Calculated properties

Task: estimate the HSE result for a Ga dangling bond (backed by three As) with added OH near the interface of Al2O3 on In0.5Ga0.5As(110) (1.1 Å into the In0.5Ga0.5As from interface 1, its upper (110) face against Al2O3) (remark: one site in one model; shallow levels aren't counted; a lower structure may be missing; the passivant also bonds to other atoms).
Answer: charge state stable throughout the band gap of In0.5Ga0.5As 0.00 e